BaYbF4 [I41/amd] was studied in r2SCAN, Reuss's bound at 300 K, where its Reuss bulk modulus KR at room temperature (r2SCAN) equals 67.3 GPa.

Within DFT-r2SCAN, LuYNiRh [F-43m] is found to have a ρ of 9.33 g/cc, an energy relative to competing phases of 55 meV/atom, an E_coh of 5.25 eV per atom and an electronic DOS g(EF) of 0.55 per eV per atom.